Computed values

compound & symmetry & functional & remark & mean electron mass [electron masses] \\
\hline
Hf$_2$SnGeO$_8$ & #35 & DFT-r2SCAN & - & 0.46 \\
La2In2Se5S & Cm & vdW-DF3-opt2 & - & 0.41 \\
K$_2$NaSb (potassium sodium antimonide) & #216 & DFT-PBEsol & - & 0.10 \\
BaSr5Ni2O8 & C2 & DFT-r2SCAN & doubtful & 2.68 \\
Au$_2$Sc$_2$SeS$_3$ & #8 & DFT-PBEsol & - & 0.90 \\
NaLi$_2$BiCl$_6$ (sodium lithium bismuth chloride) & #146 & AM05 & - & 1.10 \\
CdAl$_4$P$_4$Te & #160 & DFT-r2SCAN & - & 0.35 \\
Li2MgGeS2Se2 & C2 & DFT (LDA) & doubtful & 0.28 \\